First-principles data

ScPd2Li (space group Fm-3m) (on the lattice of ScPd2Pb) was studied in DFT-PBEsol, where its reflectance at 589 nm equals 47.93 %, its refractive index at 589 nm equals 2.308, its extinction coefficient at 589 nm equals 2.606, its refractive index at 193 nm equals 0.576 and its extinction coefficient at 193 nm equals 1.628.
Within DFT-HSE06, KHSe (space group Cc, monoclinic) is found to have a reflectance at 589 nm of 6.038 %, a refractive index at 589 nm of 1.652, an extinction coefficient at 589 nm of 0.000, a refractive index at 193 nm of 2.150 and an extinction coefficient at 193 nm of 0.777.